Q: What does r²SCAN give for the (111) surface of MgO (Fm-3m) (17.0 Å slab, relaxed in the 1×1 cell, cut between atomic planes 1.21 Å apart, with O outermost on one side and Mg on the other, on the side cut with Mg outermost, for the outermost Mg atom) (remark: may depend on the slab's thickness)?
A: The outward relaxation relative to the bulk-terminated position is 0.01 Å, the magnitude of the lateral shift from the unrelaxed bulk position is 0.00 Å, the QTAIM atomic charge is 1.08 e, the shortest magnesium-oxygen distance is 2.101 Å and the magnetic moment on the atom is 0.00 μ_B.

Task: estimate the GGA-PBEsol result for the band of the up-and-down vibration of H bonded to three Mo (mixed with the in-plane vibration of H bonded to three Mo; one mode per cell) at the reacting site after the step BH3 → BH2* + H* on clean Mo(110) (A_cell = 1.1 nm²) (remark: not checked against measurements; the product may have lower forms).
Answer: IR band intensity per simulation cell (electric field along the surface normal) 0.6 km/mol

Q: What does ωB97M(2) with measured sublimation enthalpies and rev-vdW-DF2's formation energy of the solid give for the reaction Ni(iPr-amd)2(g) + 4 AlH3(N(CH3)3)(g) → NiAl3(s) + AlH2(iPr-amd)(g) + 4 N(CH3)3(g) + 2 CH3CHCH2(g) + CH3CN(g) + 9/2 H2(g) + NH3(g) (iPr-amd: N,N'-diisopropylacetamidinate) (remark: the same calculation in ωB97M-V missed its lab check)?
A: The ΔH_298K for the reaction is -0.95 eV.

Task: estimate the r²SCAN result for non-polar orthorhombic (Pbcn) HfO2 with Sr on 3.12% of the cation sites and Ta on 6.25% of the cation sites (stress-free, one quasi-random Hf29Ta2SrO64 cell) (remark: not checked against measurements).
Answer: smallest pseudocubic lattice constant 4.912 Å, bpc (apc ≤ bpc ≤ cpc) 5.231 Å and longest pseudocubic lattice constant 5.755 Å

Task: estimate the r²SCAN result for a near-interface H interstitial at Al2O3 on In0.5Ga0.5As(110) (0.1 Å into the amorphous Al2O3 from interface 2, the lower (110) face of In0.5Ga0.5As against Al2O3, bonded to 1 As at charge +1, bonded to 1 As at charge -1) (remark: one site in one model; shallow levels aren't counted).
Answer: stable charge state for EF from EV to EC in In0.5Ga0.5As 1 e

Task: estimate the r²SCAN result for a Ga atom (bonded to 4 O; 3.07 Å from the defect) at interstitial H (charge +1; as a hydroxyl; nearest metals Zn at 2.5 Å, In at 2.7 Å, Zn at 2.7 Å, In at 2.8 Å and Ga at 3.1 Å) in amorphous In-Ga-Zn oxide (In:Ga:Zn = 2:3:1) (remark: such values missed their lab check; a learned potential made the glass; includes a lasting rearrangement of the glass).
Answer: C_Q(⁷¹Ga) -9.7 MHz and EFG asymmetry parameter η 0.87

Q: What does r2SCAN+rVV10 give for the reaction Si-OH + H2S → Si-SH + H2O of one molecule with one Si-OH bond in amorphous SiO2 containing one OH for every six silicon atoms (simulated as Si36O75H6) (at one 1.61 Å bond picked for a low transition state, with the attacked Si bonded to 4 O, and the leaving O to 1 H and 1 Si at an angle of 119° to the bond, in the product) (remark: the glass is a bond-switching model)?
A: The Bader charge on Si at the site of attack is 3.13 e and the Bader charge of the sulfur from the molecule is -0.64 e.

Q: What does DD-PBE0 on HSE06 geometries give for Al on Si's site next to O on C's site in 4H-SiC (P63mc) (4H polytype, charge 0, spin 1/2, on the hexagonal site of C and the quasi-cubic site of Si, about C1 symmetry, nucleus: Si with 4 C at 1.87 to 1.89 Å, 2.9 Å from the atom with the most spin, the 2nd highest in isotropic coupling's size of 3 such)?
A: The atomic spin population (Voronoi partitioning) is 0.029 electrons.

Q: What does HSE give for In on Ga's site next to Li on Ga's site in wurtzite GaN (P63mc) (charge 0, spin 1, about C1 symmetry, nucleus: N with 3 Ga at 1.94 to 1.96 Å and 1 Li at 2.26 Å, with the most spin)?
A: The smallest-magnitude principal value of the ¹⁴N hyperfine tensor is -4.41 MHz, the intermediate-magnitude principal value of the ¹⁴N hyperfine tensor is -4.70 MHz, the largest-magnitude principal value of the ¹⁴N hyperfine tensor is 48.0 MHz and the core spin-polarisation contribution to the ¹⁴N Fermi contact term is -17.8 MHz.

Q: What does LAK on r2SCAN geometries give for an O atom (bonded to 2 Ga and 1 Zn; 3.41 Å from the defect) at interstitial H (charge +1; as a hydroxyl; nearest metals Ga at 2.3 Å, Ga at 2.6 Å, Ga at 2.7 Å, Ga at 3.1 Å and Ga at 3.3 Å) in amorphous gallium zinc oxide with an atomic Ga:Zn ratio of 2:1 (remark: such values missed their lab check; a learned potential made the glass; includes a lasting rearrangement of the glass)?
A: The NQCC C_Q for ¹⁷O is 5.33 MHz.

Q: What does HSE06 on r2SCAN geometries give for an O atom (bonded to 1 In and 2 Zn; 2.65 Å from the defect) at an O vacancy holding one H (charge -1; as H on metal; the missing O was bonded to 2 In and 1 Ga; nearest metals Ga at 1.6 Å, In at 1.7 Å, In at 2.4 Å, Zn at 3.3 Å and Zn at 3.7 Å) in amorphous 5:1:6 indium-gallium-zinc oxide (remark: such values missed their lab check; a learned potential made the glass; it may ionize in a larger cell; metals trap two of the electrons, and in HSE06 such forms are almost never as stable as charge +1)?
A: The NQCC C_Q for ¹⁷O is 4.08 MHz.

Q: What does r2SCAN on r2SCAN+rVV10 geometries give for reacted SiCl4 (split into Cl3Si (on O and Ti) and Cl (on Ti)) on bare anatase TiO2(101) (coverage 0.86 per nm²) (remark: other products may be lower)?
A: The vacuum-level shift upon adsorption (vs. the adsorbate-free surface) is 0.18 eV.

Q: What does r2SCAN+rVV10 give for the reaction Si-O + HCl → Si-Cl + H-O of one molecule with one Si-O bond in amorphous La2Si2O7 (at one 1.61 Å bond picked for a low transition state, with the attacked Si bonded to 4 O, and the leaving O to 1 Si and 2 La at angles of 99° and 109° to the bond) (remark: this method missed its lab check on reaction energies; a learned potential made the glass; other bonds change too; the search is unsure in glasses with a metal; the molecule falls apart with no barrier; the attacked bond doesn't fully break; includes a lasting rearrangement of the glass)?
A: The Gibbs energy of reaction ΔrG (25 °C, all partial pressures 1 bar) is 0.66 eV, the Gibbs energy of reaction ΔrG (400 °C, all partial pressures 1 bar) is 1.26 eV and the Gibbs energy of reaction ΔrG (900 °C, all partial pressures 1 bar) is 2.04 eV.

Q: What does LAK on r2SCAN geometries give for a Ga atom (with a share of the trapped electrons; neighbours O at 1.94, 1.94 and 2.08 Å; nearest metal Ga at 2.37 Å; 0.96 Å from the defect) at an O vacancy (charge 0; the missing O was bonded to 2 Ga and 1 Zn; nearest metals Ga at 1.0 Å, Ga at 2.0 Å, Zn at 2.4 Å, Zn at 3.1 Å and Zn at 3.6 Å) in amorphous 1:3:6 indium-gallium-zinc oxide (remark: such values missed their lab check; a learned potential made the glass)?
A: The C_Q(⁷¹Ga) is 27.7 MHz and the EFG asymmetry parameter η is 0.73.

Q: What does binary-encounter-Bethe (BEB) theory on G0W0 levels//ωB97X-D3(BJ) give for gaseous ZnMe(OPh) (name: methyl(phenoxo)zinc) (remark: this method missed its lab check)?
A: The maximum of the total ionization cross section σ_ion(E) for electron collisions is 21.6 Å².

Q: What does r²SCAN give for a substitutional rhenium impurity at the aluminum site in wurtzite aluminium nitride (P63mc) (net magnetization 1 μB (q = +1), 0 μB (q = 0)) (remark: such values missed their lab check)?
A: The lattice relaxation energy in charge state +1, starting from the relaxed structure of charge state 0 is 0.71 eV, the Huang–Rhys factor for lattice relaxation after the charge-state change 0 → +1, evaluated in charge state +1 is 17, the effective phonon energy at charge +1, +1/0 configuration coordinate is 33 meV, the lattice relaxation energy in charge state 0, starting from the relaxed structure of charge state +1 is 0.69 eV, the Huang–Rhys factor for lattice relaxation after the charge-state change +1 → 0, evaluated in charge state 0 is 17 and the effective phonon energy at charge 0, +1/0 configuration coordinate is 33 meV.

Task: estimate the r2SCAN+rVV10 result for the etch step (*Si)3SiH + Br(g) → (*Si)3Si• + HBr(g) (Br• taking H) on H-covered Si(111) with one adatom bound to each topmost Si (1.15 nm² slab model).
Answer: change in supercell dipole along the outward surface normal, from the pre-reaction surface to the post-reaction surface free of gaseous products -0.01 e Å

Q: What does ωB97M-V/SMD//B3LYP-D4 give for the acid hydrolysis of the Si–Br bond in Si(SiH3)3–Br (a cluster model of halogen-etched silicon) by H3O⁺ in aqueous solution (extra explicit waters: 4, etchant: 1 M, mechanism: associative) (remark: this method missed its lab check; rough, as its top isn't a saddle; probably too high, as the hydronium must stay beside the bond)?
A: The activation free energy at 25 °C (largest rise from the reactants or any earlier minimum) is 47.9 kJ/mol, the base-10 logarithm of the per-bond Eyring rate in s⁻¹ at 25 °C and an etchant concentration of 1 mol L⁻¹ is 4.4 and the log10 k_Eyring (second order, per bond, k in L mol⁻¹ s⁻¹, dilute limit, 25 °C) is 4.4.

Task: estimate the r2SCAN on HSE06 geometries result for a substitutional rhodium impurity at the aluminum site in alpha-aluminum(III) oxide (R-3c) (charge -3, spin 1/2, about C1 symmetry, nucleus: O with 3 Al at 1.77 to 1.87 Å and 1 Rh at 2.06 Å, 2.06 Å from the atom with the most spin) (remark: this charge is never the stable one; in a test radical the isotropic part was over 25% off the all-electron value).
Answer: isotropic hyperfine interaction with the oxygen-17 nucleus -4.15 MHz and axial component of the ¹⁷O hyperfine tensor, (A∥ − A_iso)/2 -4.66 MHz

Task: estimate the binary-encounter-Bethe (BEB) theory on G0W0 levels//ωB97X-D3(BJ) result for gaseous HfCpH2 (name: (cyclopentadienyl)dihydridohafnium) (remark: not checked against measurements).
Answer: total ionisation cross section σ_ion for 8 eV electrons 0.303 Å², total ionisation cross section σ_ion for 10 eV electrons 0.830 Å², total ionisation cross section σ_ion for 12 eV electrons 2.36 Å², total ionisation cross section σ_ion for 15 eV electrons 4.76 Å², total ionisation cross section σ_ion for 20 eV electrons 8.75 Å² and total ionisation cross section σ_ion for 30 eV electrons 14.0 Å²

Task: estimate the PW6B95-D3(BJ)//ωB97X-D3(BJ) result for the gas-phase silylation reaction NiCl2 + Si2Cl6 → Ni(SiCl3)Cl + SiCl4 (remark: not checked against measurements; an atom bridges the metal and another atom in the product).
Answer: ΔH_rxn at 298 K 6.7 kJ/mol

Task: estimate the HSE06 on r2SCAN geometries result for a Zn atom (bonded to 4 O; to 5 O without the defect; 4.00 Å from the defect) at an O vacancy holding two H (charge 0; as two H on metals; the missing O was bonded to 1 Ga and 3 Zn; nearest metals Zn at 1.7 Å, Zn at 2.0 Å, Ga at 2.3 Å, Zn at 2.9 Å and Ga at 3.2 Å) in amorphous 1:3:2 indium-gallium-zinc oxide (remark: such values missed their lab check; a learned potential made the glass).
Answer: nuclear quadrupole coupling constant C_Q of ⁶⁷Zn 26.1 MHz

Task: estimate the r²SCAN result for an O atom (bonded to 3 In and 1 Ga; 3.90 Å from the defect) at an O vacancy holding one H (charge +1; as H on metal; the missing O was bonded to 1 In, 1 Ga and 1 Zn; nearest metals Ga at 1.8 Å, In at 2.1 Å, Zn at 2.3 Å, Ga at 3.1 Å and In at 3.7 Å) in amorphous 3:2:1 indium-gallium-zinc oxide (remark: such values missed their lab check; a learned potential made the glass; the sign means little, as η is near 1).
Answer: NQCC C_Q for ¹⁷O 2.33 MHz and EFG asymmetry parameter η 0.90

Task: estimate the HSE06 (partly with r2SCAN force constants) + T-matrix result for Ni on Ga's site in zinc-blende GaAs (F-43m) (neutral, 3 unpaired electrons) (remark: not checked against measurements; leaves out scattering by the defect's spin or reorientation; from a small supercell, whose images affect the defect strongly).
Answer: first (lowest) phonon-scattering resonance frequency, from phase shifts, whether sharp or broad 1.3 THz

Q: What does ωB97M-V/SMD//B3LYP-D4 give for the third transition state in the aqueous cleavage of the Al-Sb bond of Al(OH)2(H2O)-SbH2 (a cluster model of AlSb) by HCl (3 further explicit waters, etchant at 1 mol/L, its parts already together, a path on which the metal first binds the new group; at this point: H transfer)?
A: The leaving-antimony IAO charge is -0.14 e.

Task: estimate the transition-state theory on r2SCAN+rVV10 result for the reaction GeH4(g) → GeH3* + H* (dissociative adsorption; GeH3 goes to the In atom and H to the P atom) at two bonded surface atoms (bare In and bare P) on clean (110) surface of InP (lateral cell area of 1.47 nm²) (remark: this method missed its lab check on barriers).
Answer: log10 r (r in s⁻¹ per free site), from the gas phase at 1 Torr and 400 °C -3.1, log10 r (r in s⁻¹ per free site), from the gas phase at 1 Torr and 550 °C -1.8, log10 r (r in s⁻¹ per free site), from the gas phase at 1 Torr and 700 °C -0.8, log₁₀ of the first-order rate constant for reaction from the adsorbed state, in s⁻¹, at 400 °C 3.7, log₁₀ of the first-order rate constant for reaction from the adsorbed state, in s⁻¹, at 550 °C 5.3 and log₁₀ of the first-order rate constant for reaction from the adsorbed state, in s⁻¹, at 700 °C 6.5

Q: What does r2SCAN ΔSCF on HSE06 geometries give for an O atom (bonded to 2 Si at 1.62 Å with an angle of 131°; 3.7 Å from the defect's centre; 2.9 Å into the amorphous SiO2 from the interface) at a Si dangling bond (backed by three Si, a model of the Pb1 centre) with added F (charge 0; at the interface) in a stack of SiO2/Si(001) interface (remark: atoms' shifts narrowly missed their lab check; one small model of the interface)?
A: The O 1s core-electron binding energy shift (ΔCEBE), zeroed at the interior average of the amorphous SiO2 film without the defect is -0.29 eV.

Task: estimate the HSE06 on r2SCAN geometries result for an In atom (bonded to 5 O; 3.74 Å from the defect) at an O vacancy (charge +2; the missing O was bonded to 2 In and 2 Zn; nearest metals Zn at 2.3 Å, In at 2.3 Å, In at 2.4 Å, Zn at 2.9 Å and Zn at 3.2 Å) in amorphous 1:1:2 indium-gallium-zinc oxide (remark: such values missed their lab check, which had only other elements; a learned potential made the glass; includes a lasting rearrangement of the glass).
Answer: ¹¹⁵In quadrupolar coupling constant C_Q -199 MHz

Q: What does transition-state theory on RPBE with r2SCAN+rVV10's prefactor give for the isolated Pt adatom on Au(111) at an A step (square microfacet) (remark: the same calculation in r2SCAN+rVV10 missed its lab check on barriers; the prefactor is assumed, and may be tenfold off; only a scale, as the barrier is under 3 kT)?
A: The exchange rate per path for step descent at 25 °C is 1.6e+12 s⁻¹, the exchange rate per path for step descent at 100 °C is 1.6e+12 s⁻¹, the exchange rate per path for step descent at 250 °C is 1.6e+12 s⁻¹ and the exchange rate per path for step descent at 400 °C is 1.6e+12 s⁻¹.

Q: What does ωB97X-D3(BJ) give for the gas-phase ligand exchange MoHCp(CO)3 + SiH2Cl2 → MoCpCl(CO)3 + SiH3Cl?
A: The molar activation entropy from infinitely separated reactants along the singlet reaction path at 1 bar and 298 K is -178.1 J/(mol K) and the ZPVE term in the enthalpy barrier for the singlet channel with respect to infinitely separated reactants is 4.7 kJ/mol.

Q: What does r2SCAN+rVV10 give for the reaction O-Mn(C5H5)* + N2H4 → O-Mn(NHNH2)* + CpH (co-reactant's ligand exchange; following O-H* + MnCp2 → O-Mn(C5H5)* + CpH; the grafted Mn is bonded to one O and one OH of the surface) on α-cristobalite SiO2(101) with single silanols (one OH per surface Si) at 4.9 per nm² (lateral cell area of 1.63 nm²) (remark: this method missed its lab check on barriers; other bonds change too; the reference surface isn't in its lowest form)?
A: The activation energy of the reverse reaction starting from the adsorbed products is 0.55 eV and the overall kinetic barrier for reaction and desorption (largest cumulative climb between any state and a later one) is 1.46 eV.

Q: What does r²SCAN give for Cl trapped at a vacancy of C in W2C (P-31m) (the lowest of the inequivalent C sites, Cl next to 6 W and 7 C) (remark: rough, from a coarse k-mesh)?
A: The relaxation volume ΔV_rel is 11.2 Å³.